Calculated properties

Within optB88-vdW, Heusler LiPd2Ge (space group Fm-3m) is found to have a formation energy of -0.58 eV/atom. In experiments on Lu2O3 (Ia-3), the formation enthalpy is -449.8 kcal/mol (298 K). Within optB86b-vdW, bixbyite lutetium(III) oxide is found to have a formation energy of -3.73 eV/atom. Within r2SCAN+rVV10, tetragonal thallium indium diselenide is found to have a formation energy of -0.67 eV/atom. When CaH2 (Pnma) is measured, the formation enthalpy is -45.1 kcal/mol (orthorhombic, C29 type). Within PET-OMat (a learned potential that was trained on PBE), at its own relaxed structure and not DFT's, cotunnite-type CaH2 (space group Pnma) is found to have a formation energy of -0.55 eV/atom. Ti$_{3}$GeC$_{2}$ MAX phase was studied in PBEsol, where its formation energy equals -0.93 eV/atom. Within r2SCANh, Ta$_{2}$AlC MAX phase (space group P6$_{3}$/mmc) is found to have a formation energy of -0.63 eV/atom. When CsIO3 (phase not stated) is measured, the formation enthalpy is -526.3 kJ/mol (298 K). Within PBEsol, rhombohedral CsIO$_{3}$ (cesium iodate) (space group R3m) is found to have a formation energy of -1.01 eV/atom. Within PBEsol, orthorhombic Ba$_{2}$YGaTe$_{5}$ (space group Cmc2$_{1}$) is found to have a formation energy of -1.31 eV/atom. tetragonal LaCuOSe (lanthanum copper oxyselenide) (space group P4/nmm) was studied in revTPSS, where its formation energy equals -2.03 eV/atom. cubic Ru$_{3}$Sn$_{7}$ (space group Im$\bar{3}$m) was studied in optB86b-vdW, where its formation energy equals -0.20 eV/atom. Within BEEF-vdW, triclinic KAg$_{2}$SbS$_{3}$ (space group P$\bar{1}$) is found to have a formation energy of -0.48 eV/atom. hexagonal Nd$_{3}$Ni$_{13}$B$_{2}$ (space group P6/mmm) was studied in rev-vdW-DF2, where its formation energy equals -0.39 eV/atom. Within PBE+D3, monoclinic TiS$_{3}$ (titanium trisulfide) (space group P2$_{1}$/m) is found to have a formation energy of -1.05 eV/atom. tetragonal Nb$_{5}$Ge$_{3}$ was studied in r2SCAN, where its formation energy equals -0.55 eV/atom. Zn2MoO4(TeO3) (space group P21) was studied in r2SCAN, where its formation energy equals -1.69 eV/atom. monoclinic K$_{2}$EuGeSe$_{5}$ (space group P2$_{1}$/c) was studied in HSE06, where its formation energy equals -1.14 eV/atom.